HfSnS4 in #65 by DFT-PBEsol -> mean atomic volume 22.5 Å³ per atom
SrLaAsS in R3m, +1.8% shear strain between [11-20] and [0001] by DFT-PBEsol -> elastic strain energy 1.244 meV atom⁻¹, shear stress 0.794 GPa